| Formula | Symmetry | System | Functional | Remark | Result |
|---|---|---|---|---|---|
| orthorhombic BiSbSe$_3$ | Pnma, #62 | Sb-site Sn, under the most favorable growth conditions for the defect | r2SCAN+rVV10 with HSE06 band edges | further charges may be stable | formation energy E$_f$ of the defect with charge +1 for a Fermi level at the top of the valence band -0.02 eV; formation energy E$_f$ of the defect with charge 0 for a Fermi level at the top of the valence band 0.57 eV; formation energy E$_f$ of the defect with charge -1 for a Fermi level at the top of the valence band 1.06 eV |
| MgBeO$_2$ | Pna2$_1$, #33 | H interstitial defect, under the most favorable growth conditions for the defect | r2SCAN with HSE06 band edges | - | formation energy E$_f$ of the defect with charge +1 for a Fermi level at the top of the valence band -1.48 eV; formation energy E$_f$ of the defect with charge 0 for a Fermi level at the top of the valence band 3.79 eV; formation energy E$_f$ of the defect with charge -1 for a Fermi level at the top of the valence band 7.70 eV |
| DyAl$_3$Cl$_{12}$ | P3$_1$12, #151 | H interstitial defect, under the most favorable growth conditions for the defect | r2SCAN+rVV10 with HSE06 band edges | - | formation energy E$_f$ of the defect with charge +1 for a Fermi level at the top of the valence band -0.70 eV; formation energy E$_f$ of the defect with charge 0 for a Fermi level at the top of the valence band 3.12 eV; formation energy E$_f$ of the defect with charge -1 for a Fermi level at the top of the valence band 5.12 eV |
| K$_2$(OH)Br | P2$_1$/m, #11 | Br-site Se, under the most favorable growth conditions for the defect | r2SCAN with HSE06 band edges | - | formation energy E$_f$ of the defect with charge +3 for a Fermi level at the top of the valence band -1.76 eV; formation energy E$_f$ of the defect with charge +2 for a Fermi level at the top of the valence band -1.31 eV; formation energy E$_f$ of the defect with charge +1 for a Fermi level at the top of the valence band 0.03 eV; formation energy E$_f$ of the defect with charge 0 for a Fermi level at the top of the valence band 0.98 eV; formation energy E$_f$ of the defect with charge -1 for a Fermi level at the top of the valence band 3.43 eV |
| InAl2Sb3 | Cc | interstitial Al, in the growth that favours it most | r2SCAN+rVV10 with HSE06 band edges | further charges may be stable | formation energy E$_f$ of the defect with charge +2 for a Fermi level at the top of the valence band 1.54 eV; formation energy E$_f$ of the defect with charge +1 for a Fermi level at the top of the valence band 1.97 eV; formation energy E$_f$ of the defect with charge 0 for a Fermi level at the top of the valence band 3.58 eV |
| AlN | P4$_2$/mnm, #136 | Al self-interstitial, under the most favorable growth conditions for the defect | r2SCAN with HSE06 band edges | - | formation energy E$_f$ of the defect with charge +3 for a Fermi level at the top of the valence band -4.07 eV; formation energy E$_f$ of the defect with charge +2 for a Fermi level at the top of the valence band -0.32 eV; formation energy E$_f$ of the defect with charge +1 for a Fermi level at the top of the valence band 3.60 eV; formation energy E$_f$ of the defect with charge 0 for a Fermi level at the top of the valence band 8.33 eV; formation energy E$_f$ of the defect with charge -1 for a Fermi level at the top of the valence band 13.10 eV; formation energy E$_f$ of the defect with charge -2 for a Fermi level at the top of the valence band 18.79 eV |
| Mg$_3$Se$_2$S | Cc, #9 | vacancy on the Se sublattice, Wyckoff position 4a at (0.38, 0.08, 0.13), chemical potentials most favourable to the defect | r2SCAN+rVV10 with HSE06 band edges | - | formation energy E$_f$ of the defect with charge +2 for a Fermi level at the top of the valence band -2.39 eV; formation energy E$_f$ of the defect with charge +1 for a Fermi level at the top of the valence band -0.41 eV; formation energy E$_f$ of the defect with charge 0 for a Fermi level at the top of the valence band 1.63 eV; formation energy E$_f$ of the defect with charge -1 for a Fermi level at the top of the valence band 5.45 eV; formation energy E$_f$ of the defect with charge -2 for a Fermi level at the top of the valence band 9.99 eV |
| Ca$_3$HfZr$_2$N$_6$ | C2/m, #12 | H interstitial defect, under the most favorable growth conditions for the defect | r2SCAN with HSE06 band edges | - | formation energy E$_f$ of the defect with charge +1 for a Fermi level at the top of the valence band 0.01 eV; formation energy E$_f$ of the defect with charge 0 for a Fermi level at the top of the valence band 1.42 eV; formation energy E$_f$ of the defect with charge -1 for a Fermi level at the top of the valence band 3.31 eV |